First-principles data

BaCa4Se5 (C2/m), electrons as charge carriers
functional: r²SCAN with spin–orbit coupling
peak τ-scaled power factor σS²/τ at 300 K: 11 ×10¹⁰ W/(m K² s)
peak τ-scaled power factor σS²/τ at 600 K: 29 ×10¹⁰ W/(m K² s)
peak τ-scaled power factor σS²/τ at 900 K: 48 ×10¹⁰ W/(m K² s)